| formula | case | theory | closest Ti-Si separation at the solute atom [Å] | closest Ti-W separation at the solute atom [Å] | Ti solute charge from Bader analysis [e] | site volume of the Ti solute from Voronoi tessellation [Å3] |
|---|---|---|---|---|---|---|
| C11b WSi2 with Ti substituted on W sites at the (103)[010] symmetric tilt grain boundary | lowest-energy site, one solute atom per 1.00 nm² | DFT (r2SCAN) | 2.55 | 3.13 | 1.20 | 13.6 |